1. Cd2CP2O6Cl2·5H2O (space group P-1): r2SCAN+rVV10 bulk modulus 29 GPa
2. CrP2O7 (space group P21): r2SCAN+U, with HSE06's ε∞ static dielectric constant 10.2
3. lithium arsenide (Li3As) (space group P63/mmc): Boltzmann equation in r2SCAN+rVV10 (remark: relaxed again to a volume 10% larger than its try's) share of the lattice thermal conductivity that is tunnelling between modes at 300 K by the Boltzmann equation in r2SCAN 10.09 %, ratio of the best direction's lattice thermal conductivity to the worst's at 300 K by the Boltzmann equation in r2SCAN 1.03, lattice thermal conductivity in its worst direction at 300 K by the Boltzmann equation in r2SCAN 3.44 W/(m K), mean width of the phonons, as a share of their frequency, at 300 K by the Boltzmann equation in r2SCAN 6.21 %, mean lattice thermal conductivity at 300 K by the Boltzmann equation in r2SCAN 3.50 W/(m K)
4. bismuth germanate (Bi4Ge3O12) (space group I-43d), temperature: 300: Boltzmann equation in the hybrid HSE06 mean lattice thermal conductivity at 300 K by the Boltzmann equation in HSE06 2.16 W/(m K), lattice thermal conductivity in its worst direction at 300 K by the Boltzmann equation in HSE06 2.16 W/(m K), ratio of the best direction's lattice thermal conductivity to the worst's at 300 K by the Boltzmann equation in HSE06 1.00, mean width of the phonons, as a share of their frequency, at 300 K by the Boltzmann equation in HSE06 2.46 %, share of the lattice thermal conductivity that is tunnelling between modes at 300 K by the Boltzmann equation in HSE06 18.06 % [expt.: thermal conductivity = 2.59 W/(m K) (eulytine, single crystal, 300 K)]
5. ScAgAl2 (space group P4/mmm), (221) surface: r2SCAN work function 3.85 eV
6. V2Al3 (space group P4/m), spin-orbit: if heavy: r2SCAN logarithmic mean energy of the phonons that couple in r2SCAN, with any correction for spin-orbit coupling 24.0 meV, London penetration depth without defects in r2SCAN, with any correction for spin-orbit coupling 67 nm, coherence length without defects in r2SCAN, with any correction for spin-orbit coupling 289 nm, spread of the superconducting gap over the Fermi surface in r2SCAN, with any correction for spin-orbit coupling 44 %, product of λ and the phonons' mean square energy in r2SCAN, with any correction for spin-orbit coupling 347 meV²
7. Sr2H2Te (space group I4/mmm): optB86b-vdW density 4.58 g/cm³, energy above competing phases -5 meV/atom
8. K2SnTe2 (space group Cmc21): r2SCAN+rVV10 density 3.95 g/cm³, energy above competing phases 48 meV/atom, cohesive energy 2.92 eV/atom
9. Cu6SnWS8 (space group F-43m): r2SCAN bulk modulus 63 GPa
10. Mg4Sb2O9 (space group P-3c1): r2SCAN lattice thermal conductivity in its best direction at 300 K by the Boltzmann equation in r2SCAN 11.30 W/(m K)
11. BaSnS3 (space group Pnma): DD-r2SCANH with spin-orbit coupling excess of the least direct gap over the band gap by DD-r2SCANH 0.23 eV
12. Ba2Pd7 (space group R-3m): isotropic Eliashberg theory in r2SCAN superconducting temperature by isotropic Eliashberg theory in r2SCAN, with any correction for spin-orbit coupling 0.0 K